Simulation summary

| Crystal | Case | Theory | Remark | Lower limit of log10 of the uptake rate on oxidised Mo over that on SiO₂ at 250 °C | Lower limit of log10 of the uptake rate on oxidised Mo over that on SiO₂ at 400 °C | Upper limit of log10 of the uptake rate on oxidised Mo over that on SiO₂ at 250 °C | Upper limit of log10 of the uptake rate on oxidised Mo over that on SiO₂ at 400 °C |
|---|---|---|---|---|---|---|---|
| a-MoO₃ (4.1 OH/nm², model of Mo native oxide) vs. a-SiO₂ (4.1 OH/nm²) | initial uptake of MoCl5 after the inhibitor butanethiol (100 Pa; a full layer wherever it stays), precursor at 10 Pa | transition-state theory on rev-vdW-DF2//r2SCAN+rVV10 (no better than guessing on published processes) | this method missed its lab check on sticking probabilities; first steps on ideal surfaces, not a film's selectivity; one patch of a glass that a learned potential made; the limits are for a further step that takes 1 s or no time; the slab has a lower form; this approach missed its lab check on selectivity; uptake on SiO2 may be too low; uptake on oxidised Mo is rough | -1.5 | -10.3 | 1.9 | 2.3 |